Calculated properties

At the MACE-MPA-0 (machine-learned potential) level, a neutral Pt-on-Cu antisite defect in Pt2CuAl (I4/mmm) (supercell size: 32 atoms, reference: pure elements) shows a ΔEf of 0.43 eV.
According to r2SCAN+rVV10, a Rh substitutional on Co (site 1 of 2) in Sc4FeCo3 (I4/mmm) (site fraction 1/12) has a substitution energy E_sub of -1.54 eV.
According to mBEEF, MoPt2SiGe2(010) (Pmc21) (d_slab = 9.3 Å) has a theoretical band gap Eg of 0.00 eV.
At the DFT (r2SCAN) level, Y5CN4(11-20) (R-3m) (d_slab = 6.9 Å) shows a theoretical band gap Eg of 0.00 eV.
According to DFT (r2SCAN), a Ni substitutional on Ir in LiSr3IrO6 (R-3c) (site fraction 1/4) has a substitution energy E_sub of 0.08 eV.
According to rigid-ion Morse (force field), the (001) surface of ZrO2 (C2/m) (13.0 Å film) has an E_surf of 2.68 J/m^2. Measurements on ZrO2 (amorphous) find a mean surface energy of 0.5 J/m² (surface in air, drop solution calorimetry).
At the SOGGA level, Sc4GeS3 (I4/mmm) shows a N(E) within ~0.2 eV of EF of 0.378 states/eV per atom.
At the DFT-PBEsol level, Zr6C5 (C2/m) shows a N(E) within ~0.4 eV of EF of 0.284 states/eV per atom, a shear modulus (VRH average) of 148.4 GPa, a Hill Young's modulus EH of 355.7 GPa, a ν_VRH of 0.199, a longitudinal wave velocity of the polycrystalline aggregate of 7.747 km s⁻¹ and a vt (polycrystal) of 4.751 km s⁻¹.
At the DFT (r2SCAN) level, Mg3Au2In(110) (Pmc21) (d_slab = 11.9 Å) shows an average nearest-neighbor distance of 2.724 angstrom, a film thickness t from the outermost nuclear positions of 10.29 angstrom and a shortest interatomic contact of 2.604 angstrom.
According to DFT (r2SCAN), In2Al3P2As3(100) (C2) (d_slab = 13.6 Å) has an IP of 4.88 eV.
At the DFT (LDA) level, an As substitutional on Ge (site 4 of 8) in Sn3Ge8Si (P3m1) (site fraction 1/24) shows a theoretical highest occupied to lowest unoccupied eigenvalue gap of 0.000 eV.
According to DFT-PBEsol, a La substitutional on U in L12 UTl3 (site fraction 1/8) has a N(E) within ~0.4 eV of EF of 1.567 states/eV per atom, a spin polarization P close to the Fermi level of 6.44 %, a total magnetization of the cell of 3.175 μ_B and a maximum site-projected spin moment of 2.588 μ_B.
At the hybrid DFT (HSE06) level, the (100) surface of Ba2ThS6 (P42/nmc) (5.5 Å film) shows an IP of 5.13 eV.
At the PBEsol+D3(BJ) level, ordered Mg0.4Cd0.6Te (I-4m2) (remark: doubtful: it includes the strain energy of another functional's geometry) shows an E_f of -0.40 eV/atom.
According to DFT (r2SCAN), Bi substituting for Si in Nb5Si3 (P63/mcm) (8.33% Bi) (remark: doubtful: the average over energy may be far from the value at the Fermi level itself, and can even change the other way) has a N(E) within ~0.4 eV of EF of 0.555 states/eV per atom.
At the TM level, W substituting for Nb (site 3 of 5) in Nb2AsP (C2) (1 in 16) (remark: doubtful: it includes the strain energy of another functional's geometry) shows a substitution energy E_sub of 1.40 eV.
At the hybrid DFT (HSE06) level, MoSi2-type Au2Al(101) (d_slab = 15.6 Å) shows a theoretical band gap Eg of 0.00 eV. Experiment gives bulk Au2Al (phase not stated) a band gap of 0 eV (metallic, no gap).
At the DFT-PBEsol level, H substituting for O (site 7 of 8) in SrZrP2O8 (P-1) (1 in 32) shows a total magnetization of the cell of 1 μ_B and a maximum site-projected spin moment of 0.315 μ_B.
According to PET-OMAD-S (machine-learned potential), Zr6SiGe5 (C2) has a volume of 18.1 Å³ per atom.
At the DFT (r2SCAN) level, a (001) slab of MnNi2 (roughly 11 Å in thickness, a {100} face of the cubic parent, outermost manganese substituted with palladium) shows a net magnetic moment μ of 1.15 Bohr magnetons per atom.
According to PBEsol+D3, a neutral As-site vacancy (site 4 of 6) in Ga7PAs6 (Cm) (28 atoms/cell) has a theoretical highest occupied to lowest unoccupied eigenvalue gap of 0.000 eV.
At the PET-MAD-S 1.6 (machine-learned potential) level, RbCuFCl2(100) (I4/mcm) (d_slab = 7.3 Å) shows an E_surf of 0.25 J/m^2.
According to hybrid DFT (HSE06), an As substitutional on O in strontium aluminum niobate (Sr2AlNbO6) (Fm-3m) (site fraction 1/24) has a theoretical largest spacing between adjacent energy levels near the Fermi level of 1.752 eV, a theoretical highest occupied to lowest unoccupied eigenvalue gap of 0.697 eV, a total magnetization of the cell of 1 μ_B and a maximum site-projected spin moment of 0.360 μ_B.
According to MGGAC, Ti6NO2(11-20) (P-31m) (d_slab = 10.2 Å) has a work function Φ of 3.64 eV.